crystal; symmetry; system; method; remark; result
InSn; P-6m2; Ga substitutional on In, 1 out of 18; r²SCAN; -; "average nearest-neighbor distance at the 12-coordinate dopant site 3.279 Å; relative change in volume per atom -0.588 %"
Ba2Nb2O7; P21; Na substituting for Ba (12-fold site), 1 in 8; r²SCAN; doubtful: the result may have an error that comes from the set-up or the analysis; average nearest-neighbor distance at the 12-coordinate dopant site 2.920 Å
Pt3Al; P4/mbm; Na substitutional on Pt (site 3 of 3), 8.33% Na doping; r²SCAN; doubtful: the cells may differ in a second way, such as a distortion that only some of them made, so their differences needn't come from the stated change; average nearest-neighbor distance at the 12-coordinate dopant site 2.821 Å
L12 TiCo3; Pm-3m; Ga substituting for Co, 1 in 24; r²SCAN; doubtful: the cells may differ in a second way, such as a distortion that only some of them made, so their differences needn't come from the stated change; "average nearest-neighbor distance at the 12-coordinate dopant site 2.585 Å; relative change in volume per atom 0.760 %"
Pd3In; Pm-3m; Sb substitutional on Pd, 1 out of 24; r²SCAN; -; "average nearest-neighbor distance at the 12-coordinate dopant site 2.865 Å; relative change in volume per atom 1.360 %"